Simulation summary

The Pd(Ga) defect in Ga1 N1 (charge -1, spin 1, about Cs symmetry, nucleus: Pd with 4 N at 2.14 to 2.16 Å, part of the defect and with the most spin) was studied in PBEsol on HSE06 geometries (remark: transition-metal guests' couplings missed their lab check; the orbital term is left out, and may be large), where its A_iso(¹⁰⁵Pd) equals 33.0 MHz and its ¹⁰⁵Pd axial hyperfine constant b (with A∥ = a + 2b) equals -11.3 MHz. Within PBEsol on HSE06 geometries, Pd on Zr's site in monoclinic ZrO2 (space group P21/c) (charge -3, spin 1/2, about C1 symmetry, nucleus: Pd with 4 O at 2.09 to 2.26 Å, part of the defect and with the most spin) (remark: transition-metal guests' couplings missed their lab check; the orbital term is left out, and may be large) is found to have an A_iso(¹⁰⁵Pd) of 78.8 MHz and a ¹⁰⁵Pd axial hyperfine constant b (with A∥ = a + 2b) of 38.9 MHz.